Calculated properties

| formula | theory | La root mean square displacement (1D RMSD) at 298 K [angstrom] | In root mean square displacement (1D RMSD) at 298 K [angstrom] |
|---|---|---|---|
| B2 LaIn | r2SCAN | 0.127 | 0.142 |